Computed values

beta-moly disilicide, Ptᵢ / DD-RSH-CAM / distance from the Pt atom to its nearest neighbour, Si (charge 0) 2.17 Å